gaseous TiF2(OH)2 (name: difluorodihydroxotitanium) was studied in binary-encounter-Bethe (BEB) theory on G0W0 levels//ωB97X-D3(BJ) (remark: not checked against measurements), where its 200 eV total electron ionisation (EI) cross-section equals 8.62 Å², its 500 eV total electron ionisation (EI) cross-section equals 5.58 Å² and its 1000 eV total electron ionisation (EI) cross-section equals 3.52 Å².